formula  space group  functional  unit cell dimension a [Å]  cell length c [Å]  ρ [g/cm³]  average nearest-neighbour interatomic distance [Å]
Cd4 S1 Se1 Te2  #160  r2SCAN  4.442  43.55  5.461  2.677